When orthorhombic MnGeO4 [Pmn21] is calculated with r²SCAN, the atomic volume is 9.3 Å^3/atom. We ran HSE06+D3 on InGaSeS [P63mc] and found that its net magnetization is 0.00 Bohr magnetons per atom. We ran r²SCAN on a (011)-oriented surface of monoclinic Ba2PbSbO6 [C2/m] and found that its surface formation energy is 0.50 J/m². We ran Boltzmann equation in PET-MAD, on a structure that the potential relaxed and DFT didn't on BaZn2P2 [P-3m1] (temperature: 300) and found that its fractional contribution of the wave-like channel to κph at T = 300 K from the BTE using a machine-learning potential (MLP) is 1.51 %, its relative contribution of four-phonon processes to the scattering of heat-carrying modes at 300 K, from the Boltzmann transport equation with a machine-learned potential is 10.4 %, its Λ50 at 300 K (phonon BTE, MLIP) is 40.9 nm, its phonon thermal conductivity along a at 300 K from the BTE with MLIP force constants is 6.75 W m-1 K-1, its MLIP-BTE κl ∥ b at 300 K is 6.75 W m-1 K-1 and its lattice thermal conductivity along the c axis at 300 K (BTE, MLIP) is 6.75 W m-1 K-1. We ran r2SCANh on rhombohedral PbBiCuSnSe4 [R3m] and found that its net magnetization is 0.00 Bohr magnetons per atom. We ran r²SCAN on LiZn3 [P63/mmc] and found that its line resistivity at 8 nm linewidth and 300 K (square cross-section, r2SCAN) is 17.2 μΩ-cm. We ran r²SCAN on a (11-20)-oriented surface of 2H-GeSi and found that its surface formation energy is 1.23 J/m². When tetragonal beryllium telluride [P42/mnm] is calculated with r²SCAN, the net magnetization is 0.00 Bohr magnetons per atom. In experiments on ZnO (P63mc), the thermal conductivity is 60 W/(m K) (wurtzite, in the basal plane). When zincite (zinc oxide) (temperature: 300) is calculated with r²SCAN, the LTC in the direction of easiest heat flow at 300 K from the phonon Boltzmann equation at the r2SCAN level is 53.16 W m-1 K-1, the lattice contribution to the thermal conductivity at 300 K (directional average, single isotope per element, r2SCAN + BTE) is 53.21 W m-1 K-1, the four-phonon scattering fraction for heat-carrying modes at 300 K from the Boltzmann transport equation with r2SCAN is 14.5 %, the phonon mean-free-path at a normalised accumulated thermal conductivity of 0.5 at 300 K (Peierls–Boltzmann equation, r²SCAN) is 118.0 nm, the κph,a (300 K, r2SCAN BTE) is 45.47 W m-1 K-1 and the κph(300 K) parallel to b from the Peierls–Boltzmann equation at the r²SCAN level is 45.47 W m-1 K-1. When rhombohedral titanium silver carbide (Ti4Ag9C3) [R-3m] is calculated with r²SCAN, the atomic volume is 15.0 Å^3/atom. We ran r²SCAN on rhombohedral ScNb2MoC3H [R3m] and found that its E_f is -0.56 eV atom⁻¹. We ran HSE06 on monoclinic GeSi8As7 [P2/m] and found that its calculated Eg (direct) is 1.35 eV.